{"formula": "Ti3C2O2", "sg": "R-3m", "xc": "r2SCAN+rVV10", "ΔE_f [eV per atom]": -1.91}
{"formula": "Ca₃Ag₂ZnPb₃", "sg": "P6̄m2, #187", "xc": "r2SCAN", "ΔE_f [eV per atom]": -0.42}
{"formula": "LiCu₂NbS₄", "sg": "P4̄2m, #111", "xc": "r2SCAN", "ΔE_f [eV per atom]": -0.92}
{"formula": "BaPdBi", "sg": "P6̄m2, #187", "xc": "r2SCAN+rVV10", "ΔE_f [eV per atom]": -0.84}